First-principles data

BN [F-43m], sulfur-for-nitrogen substitution paired with a missing nitrogen atom, charge +1, spin 1/2, about Cs symmetry, nucleus: B with 4 N at 1.55 to 1.57 Å, 2.45 Å from the atom with the most spin, mean of 2 alike / HSE06 (remark: a lower, rearranged state exists; in a test radical the isotropic part was over 25% off the all-electron value) / a$_{iso}$(¹¹B): 8.29 MHz / A$_{dip}$(¹¹B) (A∥ = A$_{iso}$ + 2A_dip): 1.04 MHz